First-principles data

GaIr$_2$Ca$_2$ (space group Immm) by r2SCAN → mass density 8.70 g/cm³, decomposition energy (negative if stable) -22 meV per atom, energy of cohesion 4.89 eV per atom, density of states at the Fermi level 0.34 per eV per atom